DFT (r2SCAN) gives MoPt2Au2 (P-3m1, trigonal) (ε_[1-100] = +1%, uniaxial) an average Poisson strain of -0.420 %.
DFT (r2SCAN) gives In5AlP4Sb2 (P3m1, trigonal) (ε_[1-100] = -1.5%, uniaxial) an average Poisson strain of 0.441 %.
DFT (r2SCAN) gives InGaB2N4 (I-42m) (-0.8% uniaxial strain along [001]) an average Poisson strain of 0.257 %.
r²SCAN+D3(BJ) predicts that Sn3Pt2S8Se2 (P3m1, trigonal) (ε_[11-20] = -0.5%, uniaxial) has an average Poisson strain of 0.166 %.